hydroxylated monoclinic HfO2(-111) surface (2.3 terminal OH/nm², 2.3 bridging OH/nm²), C atom (bonded to 3 H and Si; C-Si 1.85 Å) of intact adsorbed SiMe2Cl2, coverage = 0.76/nm2; PBEsol ΔSCF on r2SCAN+rVV10 geometries (remark: its lab check passed, but had no case like this; partly dissociated, with a bond stretched by over 18%; at best metastable, as a reacted form is lower); C 1s binding energy (referenced to the vacuum level of the adsorbate-free surface, calibrated to one measured line) 289.32 eV